At the r²SCAN level, Ni3Ba (No. 166) shows an atomic volume of 19.2 Å3/atom.